First-principles data

When holes in BaN2Ti in P4/nmm is calculated with HSE06 + SOC, the Seebeck coefficient at room temperature and a carrier concentration of 1e+18 cm⁻³ is 667 μV/K, the Seebeck coefficient at room temperature and a carrier concentration of 1e+19 cm⁻³ is 468 μV/K, the Seebeck coefficient at room temperature and a carrier concentration of 1e+20 cm⁻³ is 270 μV/K and the Seebeck coefficient at room temperature and a carrier concentration of 1e+21 cm⁻³ is 83 μV/K.
When CB electrons in Ba2BiO6V in Cmc21 is calculated with r2SCAN + SOC, the Seebeck coefficient at room temperature and a carrier concentration of 1e+18 cm⁻³ is -600 μV/K, the Seebeck coefficient at room temperature and a carrier concentration of 1e+19 cm⁻³ is -402 μV/K, the Seebeck coefficient at room temperature and a carrier concentration of 1e+20 cm⁻³ is -206 μV/K and the Seebeck coefficient at room temperature and a carrier concentration of 1e+21 cm⁻³ is -30 μV/K.
When CB electrons in SSeSr2 in R-3m is calculated with HSE06 + SOC, the Seebeck coefficient at room temperature and a carrier concentration of 1e+18 cm⁻³ is -490 μV/K, the Seebeck coefficient at room temperature and a carrier concentration of 1e+19 cm⁻³ is -295 μV/K, the Seebeck coefficient at room temperature and a carrier concentration of 1e+20 cm⁻³ is -121 μV/K and the Seebeck coefficient at room temperature and a carrier concentration of 1e+21 cm⁻³ is -30 μV/K.
We ran HSE06 + SOC on holes in Ca2MgMoN4 in Pmn21 and found that its Seebeck coefficient at room temperature and a carrier concentration of 1e+18 cm⁻³ is 637 μV/K, its Seebeck coefficient at room temperature and a carrier concentration of 1e+19 cm⁻³ is 439 μV/K, its Seebeck coefficient at room temperature and a carrier concentration of 1e+20 cm⁻³ is 244 μV/K and its Seebeck coefficient at room temperature and a carrier concentration of 1e+21 cm⁻³ is 88 μV/K.